Computed values

compound	space group	case	functional	remark	result
VFe3	Pm-3m, cubic	+1% [111] uniaxial strain, lateral dimensions fixed	r2SCAN-L	doubtful	mean density of states in a window of roughly ±0.2 eV centred on E_F 0.996 states/eV per atom; Fermi velocity averaged over the Fermi surface 2.293 10⁵ m/s; spin polarization P close to the Fermi level -85.53 %; maximum spin magnetic moment on a single atom 2.160 μ_B; E_strain -0.589 meV per atom; σ (uniaxial, tension positive) 0.721 GPa
GaAg3	Pm-3m, cubic	-	rev-vdW-DF2	-	mean density of states in a window of roughly ±0.2 eV centred on E_F 0.324 states/eV per atom
RhIr4Al5	P4/mmm, tetragonal	-	LDA	-	mean density of states in a window of roughly ±0.2 eV centred on E_F 0.227 states/eV per atom
NiAu7	Fm-3m, cubic	-	HSE06	-	mean density of states in a window of roughly ±0.2 eV centred on E_F 0.270 states/eV per atom
Ca4Fe	Pm-3m, cubic	-	HSE06	-	mean density of states in a window of roughly ±0.2 eV centred on E_F 0.588 states/eV per atom; spin polarization P close to the Fermi level -5.43 %; maximum spin magnetic moment on a single atom 3.033 μ_B
HfZrSe2Te2	C2/m	-	r2SCAN+D3(BJ)	-	mean density of states in a window of roughly ±0.2 eV centred on E_F 0.090 states/eV per atom
Be2Ta	P6/mmm, hexagonal	-	LDA	-	mean density of states in a window of roughly ±0.2 eV centred on E_F 0.315 states/eV per atom; Fermi velocity averaged over the Fermi surface 5.494 10⁵ m/s
YCuGa5	P4/mmm, tetragonal	-	LDA	-	mean density of states in a window of roughly ±0.2 eV centred on E_F 0.397 states/eV per atom
LaAuAs	P63/mmc, hexagonal	-	LDA	-	mean density of states in a window of roughly ±0.2 eV centred on E_F 0.871 states/eV per atom
Mg4LaY	F-43m, cubic	biaxial ε_∥ = -1.5%, (110) plane	LDA	-	mean density of states in a window of roughly ±0.2 eV centred on E_F 1.105 states/eV per atom
CdSnAsSb	R3m	-	r²SCAN	-	mean density of states in a window of roughly ±0.2 eV centred on E_F 0.037 states/eV per atom
Ni6InSb	P-6m2, hexagonal	at the lattice parameters of Pd6InSb	OFR2	-	mean density of states in a window of roughly ±0.2 eV centred on E_F 1.285 states/eV per atom
Ti5Mo4Al	P4/mmm	-	r²SCAN	-	mean density of states in a window of roughly ±0.2 eV centred on E_F 1.290 states/eV per atom
BaAl3Si	I4mm, tetragonal	at the lattice parameters of BaGa3Si	rev-vdW-DF2	-	mean density of states in a window of roughly ±0.2 eV centred on E_F 0.260 states/eV per atom
CaCdYZn	P4mm, tetragonal	at the lattice parameters of CaMgYZn	LDA	-	mean density of states in a window of roughly ±0.2 eV centred on E_F 0.800 states/eV per atom; Fermi velocity averaged over the Fermi surface 3.459 10⁵ m/s
delafossite CoPdO2	R-3m, rhombohedral	-	HISS+SOC	-	mean density of states in a window of roughly ±0.2 eV centred on E_F 0.066 states/eV per atom
Ni2CuAl	Pmmm, orthorhombic	-	HSE06	-	mean density of states in a window of roughly ±0.2 eV centred on E_F 0.229 states/eV per atom; Fermi velocity averaged over the Fermi surface 7.958 10⁵ m/s
W2TaSi2C5	P3m1	-	r²SCAN	-	mean density of states in a window of roughly ±0.2 eV centred on E_F 0.276 states/eV per atom
Ni5AlAs	P4/mmm, tetragonal	-	LAK	-	mean density of states in a window of roughly ±0.2 eV centred on E_F 0.209 states/eV per atom
YScCuIn	F-43m, cubic	-	WC	-	mean density of states in a window of roughly ±0.2 eV centred on E_F 0.890 states/eV per atom; Fermi velocity averaged over the Fermi surface 2.107 10⁵ m/s
NbIr3	Pm-3m, cubic	+2.25% (001) biaxial strain, out-of-plane dimension fixed	PBEsol	-	mean density of states in a window of roughly ±0.2 eV centred on E_F 0.425 states/eV per atom; Fermi velocity averaged over the Fermi surface 5.769 10⁵ m/s; E_strain 34.68 meV per atom; mean in-plane normal stress in the tension-positive convention 15.94 GPa
Zr3Mo3C4	C2, monoclinic	-	HSE06	-	mean density of states in a window of roughly ±0.2 eV centred on E_F 0.378 states/eV per atom
AgCd2GaO4	I-42m	-	r²SCAN	-	mean density of states in a window of roughly ±0.2 eV centred on E_F 0.169 states/eV per atom
As3BN4	P-43m, cubic	-	SOGGA	-	mean density of states in a window of roughly ±0.2 eV centred on E_F 0.533 states/eV per atom
Hf3TaN4	P4/mmm, tetragonal	at the lattice parameters of Hf3ZrN4	WC	-	mean density of states in a window of roughly ±0.2 eV centred on E_F 0.311 states/eV per atom
GePb5C2	Pmm2, orthorhombic	-	r²SCAN	doubtful	mean density of states in a window of roughly ±0.2 eV centred on E_F 0.316 states/eV per atom
Ni2CuAl2	P3m1	-	r2SCAN+rVV10	-	mean density of states in a window of roughly ±0.2 eV centred on E_F 0.540 states/eV per atom; free-carrier plasma energy averaged over all directions 6.218 eV; Drude plasma frequency for light polarized in the basal plane 6.832 eV; Drude plasma energy ħω_p along the c axis 4.759 eV; directionally averaged resistivity–mean free path product 8.090 10⁻¹⁶ Ω m²; (ρλ)_ab 7.085 10⁻¹⁶ Ω m²
TiMo7	Cmmm	-	vdW-DF2	-	mean density of states in a window of roughly ±0.2 eV centred on E_F 0.543 states/eV per atom
LaAu4	I4/mmm, tetragonal	-	HSE12	-	mean density of states in a window of roughly ±0.2 eV centred on E_F 0.292 states/eV per atom
TiVW	P4/nmm, tetragonal	-	PBEsol	-	mean density of states in a window of roughly ±0.2 eV centred on E_F 1.459 states/eV per atom; G_Hill 42.61 GPa; Hill-averaged Young's modulus 118.5 GPa; elastic constant C11 296.6 GPa; elastic constant C12 130.1 GPa; elastic constant C13 133.6 GPa
NbAuB	P-62m, hexagonal	-	HISS	-	mean density of states in a window of roughly ±0.2 eV centred on E_F 0.569 states/eV per atom
Sn3S2Se2Te2	P3m1, trigonal	-	r2SCAN+rVV10	-	mean density of states in a window of roughly ±0.2 eV centred on E_F 0.213 states/eV per atom